With PET-MAD-S 1.6+D3(BJ) (machine-learned potential), we obtain for Cd2Hg3STe4 (Cm, No. 8) (-1.6% uniaxial strain along [010]) (remark: without LO-TO splitting) a highest-frequency Γ mode without LO–TO splitting of 255 1/cm.
Calculations on Sc3NiCu2 (P4/mmm, No. 123) with HSE03 yield a calculated Eg of 0.00 eV.
With r²SCAN-L, we obtain for SrCaPb2TeSe2S (Pm, No. 6) an atomic volume of 29.8 Å^3/atom.
With HSE06, we obtain for MgLi4P2 (P42/mnm) a formation energy of -0.69 eV/atom.